First-principles data

MACE-MPA-0 (machine-learned potential) gives CsNaNb₂O₆ (P4/mmm) a frequency of the lowest Γ-point optical mode (negative values denote imaginary frequencies) of -269.1 cm^-1.

PBEsol gives WMoO₆ (Amm2) (under biaxial strain of +2% in the (001) plane) a frequency of the lowest Γ-point optical mode (negative values denote imaginary frequencies) of -201.6 cm^-1.

PBE predicts that MoSn₃S₈ (R3̄m) (remark: not the ground state) has a frequency of the lowest Γ-point optical mode (negative values denote imaginary frequencies) of -44.13 cm^-1.

PET-MAD-S 1.6 (machine-learned potential) predicts that Sn₆S₃Se₂Te (P4/mmm) has a frequency of the lowest Γ-point optical mode (negative values denote imaginary frequencies) of -122.4 cm^-1.

PBEsol predicts that Li₃Bi (P6₃/mmc) has a frequency of the lowest Γ-point optical mode (negative values denote imaginary frequencies) of 38.05 cm^-1.

SevenNet-0 (machine-learned potential) predicts that BaCdPb₂ (Amm2) (remark: doubtful: it relaxed to a cell whose proportions differ from the given one's by over 8%) has a frequency of the lowest Γ-point optical mode (negative values denote imaginary frequencies) of 21.01 cm^-1.

LDA predicts that MgZnSe2 (Pmc21) has a frequency of the lowest Γ-point optical mode (negative values denote imaginary frequencies) of 47.08 cm^-1.

rigid-ion Morse (force field) gives TiGeO₄ (Cmmm) a frequency of the lowest Γ-point optical mode (negative values denote imaginary frequencies) of 223.7 cm^-1.